Simulation summary

SiH3N(CH3)2 adsorbed on Si-terminated CoSi2(111) precovered with 2.7 Me-amd per nm², 1.49 nm² cell, Me-amd: N,N'-dimethylacetamidinate by rev-vdW-DF2 (remark: an adsorbed state may be short-lived; the layer has a lower arrangement that the search missed) => r(C–N) within the adsorbate 1.46 Å, r(N–Si) within the adsorbate 1.73 Å, longest Si-H bond length in the adsorbate 1.51 Å